## reaction Rh(Cp)* + O* → Rh* + cyclo[CH(O)CHCHCHCH]* on Rh(100)
r2SCAN+rVV10//rev-vdW-DF2 results
remark: this method puts whole depositions too far uphill
reaction energy with each species adsorbed separately: 0.34 eV

## the reaction RuCl2* → RuCl* + Cl* on Al/Ru-terminated RuAl(110)
rev-vdW-DF2 results
remark: this method puts whole depositions too far uphill
reaction energy with each species adsorbed separately: -0.27 eV

## Ge(001) 2×1 surface without co-adsorbates, reaction SiH2Cl* → SiHCl* + H* (decomposition of an adsorbed fragment; the group's H moves to a surface Ge atom that is bonded to its site, and its Si atom bonds to a surface Ge atom that is bonded to its site) at neighbouring atoms of two dimers in one row (Ge-SiH2Cl and Ge-Cl), surface supercell of 2.56 nm²
HSE06-D3(BJ)//r2SCAN+rVV10 results
remark: not checked against measurements; the reference surface relaxed to a lower form
ΔE$_{rxn}$, product at the best site found: -0.06 eV

## surface reaction N$_2$H$_4$(ads) → 2 NH$_2$(ads) on Ru(0001) with CO preadsorbed at a coverage of 9.8 nm⁻², A = 1.02 nm²
rev-vdW-DF2 results
remark: not checked against measurements
reaction energy with each species adsorbed separately: -1.09 eV

## *OCHCH$_2$CO + *O → *OCCH$_2$CO + *OH on Ir(100)
optB88-vdW//rev-vdW-DF2 results
remark: not checked against measurements
reaction energy with each species adsorbed separately: -0.52 eV

## reaction Me-amd* → CH3CNCH3* + CH3N* on Al/Cu-terminated θ-CuAl2(101), Me-amd: N,N'-dimethylacetamidinate
RPBE//rev-vdW-DF2 results
remark: not checked against measurements
reaction energy with each species adsorbed separately: -0.02 eV

## ZrI$_3$–H bond-breaking step ZrHI$_3$* → ZrI$_3$* + H* on Al-terminated D023-ZrAl$_3$(110)
r2SCAN+rVV10//rev-vdW-DF2 results
remark: this method puts whole depositions too far uphill
reaction energy with each species adsorbed separately: 0.50 eV

## a-SiO$_2$ slab with a surface OH concentration of 4.1 per nm², reaction (O)2AlCl* + H2O → (O)2Al(OH)* + HCl (co-reactant's ligand exchange; following O-H* + AlCl3 → O-AlCl2* + HCl and then O-H* + O-AlCl2* → (O)2AlCl* + HCl; the grafted Al is bonded to two O and one OH of the surface), simulation cell of area 1.45 nm²
RPBE//r2SCAN+rVV10 results
remark: not checked against measurements; one patch of a glass that a learned potential made
overall reaction energy ΔE (isolated reactants → isolated products): 0.41 eV
energy of the separated products relative to the separated reactants for the best site identified: 0.31 eV
E(adsorbed products before desorption) − E(separated reactants): 0.48 eV
energy of desorption of the volatile reaction product: -0.06 eV

## clean Si(001)-2×1 with rebonded SB steps, reaction SbH3(g) → SbH2* + H* (dissociative adsorption) at the two atoms of the upper terrace's last dimer (bare Si and bare Si), 4.73 nm² cell
r2SCAN+rVV10 results
remark: not checked against measurements; the steps were kept buckled, though a level form with spins is lower in some methods
overall reaction energy, from the separated reactants to the product: -2.52 eV

## Ta(CH$_3$)(NH$_3$)Cl$_2$* → Ta(CH$_3$)Cl$_2$* + NH$_3$* on TaN(10$\bar{1}$1) (ε phase, N-term.)
optB88-vdW//rev-vdW-DF2 results
remark: this method puts whole depositions too far uphill
reaction energy with each species adsorbed separately: -0.59 eV

## a-La$_2$O$_3$, reaction La-O + NH3 → La-NH2 + H-O of one molecule with one La-O bond, mean of representative bonds, n = 3
r2SCAN on r2SCAN+rVV10 geometries results
remark: the same calculation in r2SCAN+rVV10 missed its lab check on reaction energies; a learned potential made the glass; the search is unsure in glasses with a metal; at some sites the attacked bond doesn't fully break; at some sites it includes a lasting rearrangement of the glass
ΔE$_{rxn}$ (vs. free molecule + empty glass, negative = favourable): 0.53 eV

## Mo(110) clean surface, reaction Ti(NMe2)3* → Ti(NMe2)2* + NMe2* (further dissociation; following Ti(NMe2)4 → Ti(NMe2)3* + NMe2*; the grafted Ti is bonded to four Mo of the surface), surface supercell of 1.12 nm²
r2SCAN+rVV10 results
remark: not checked against measurements
reaction energy, E(products) − E(reactants): 0.41 eV

## Hf(NH$_3$)Cl$_4$(ads) → Hf(NH$_3$)Cl$_3$(ads) + Cl(ads) on HfN(100) with mixed Hf/N termination
r2SCAN+rVV10//rev-vdW-DF2 results
remark: this method puts whole depositions too far uphill
reaction energy with each species adsorbed separately: 0.69 eV

## amorphous AlN, reaction Al-N + CH3OH → Al-OCH3 + H-N of one molecule with one Al-N bond, at one 1.92 Å bond picked as typical, with the attacked Al bonded to 4 N, and the leaving N to 4 Al at angles of 102°, 106° and 124° to the bond
PBE0-D3(BJ) on r2SCAN+rVV10 geometries results
remark: the same calculation in r2SCAN+rVV10 missed its lab check on reaction energies; a learned potential made the glass; other bonds change too; the search is unsure in glasses with a metal; the molecule falls apart with no barrier; the attacked bond doesn't fully break
ΔE$_{rxn}$ (vs. free molecule + empty glass, negative = favourable): 4.11 eV

## reaction Al(Me-amd)(CH3)* → Al(Me-amd)* + CH3* on Al-terminated Ni2Al3(10-11), Me-amd: N,N'-dimethylacetamidinate
RPBE//rev-vdW-DF2 results
remark: this method puts whole depositions too far uphill
reaction energy with each species adsorbed separately: 0.46 eV

## reaction H$_2$* + Cl* -> HCl* + H* on aluminum/cobalt-terminated CoAl(110) precovered with 7.7 Cl/nm², A = 0.91 nm²
rev-vdW-DF2 results
remark: not checked against measurements; it may split as it lands
reaction energy with each species adsorbed separately: 0.27 eV

## reaction Si2H6* → 2 SiH3* on Ru/Si-terminated CsCl-type RuSi(110) precovered with 14.4 Si per nm², A = 0.97 nm²
optB88-vdW//rev-vdW-DF2 results
remark: not checked against measurements; the surface itself rearranges
reaction energy with each species adsorbed separately: -0.71 eV

## reaction AlH(CH$_3$)$_2$* → Al(CH$_3$)$_2$* + H* on Al/Ni-terminated NiAl(110) precovered with 3.0 (EtCp) per nm², A = 1.64 nm²
rev-vdW-DF2 results
remark: this method puts whole depositions too far uphill
reaction energy with each species adsorbed separately: 0.08 eV